Computed values

At the r²SCAN with half a core hole level, an O atom (neighbours Ga at 1.84 Å (which has 3 O), Zn at 1.98 Å (4 O), Zn at 2.01 Å (4 O), Zn at 2.26 Å (5 O); 2.86 Å from the defect) at an O vacancy (charge 0; the missing O was bonded to 2 Ga and 1 Zn; nearest metals Ga at 1.4 Å, Ga at 1.6 Å, Zn at 1.7 Å, Zn at 3.3 Å and Zn at 3.4 Å) in a-Ga-Zn-O (cation ratio Ga:Zn = 1:5) (remark: such values missed their lab check; a learned potential made the glass) shows a defect-induced shift of the same atom's O K-edge onset of -0.62 eV and a defect-induced shift of the same atom's O K-edge absorption centroid of -0.14 eV.